At the r2SCAN+rVV10 on rev-vdW-DF2 geometries level, an ordered monolayer of the carboxylic acid C8H8O2 (R-COOH → RCOO* + H*, R = benzyl, H* on a surface anion) on pristine m-HfO2(-111) (4.58 molecules per nm², 2 per cell) (remark: not checked against measurements) shows a monolayer formation energy per molecule from the uncoated substrate and the vapor (negative values favorable) of -2.57 eV.